Calculations on Ca₂HgI₄ in R3̄m with r2SCAN (remark: doubtful) yield a directionally averaged hole effective mass (harmonic mean) of 4.973 m0.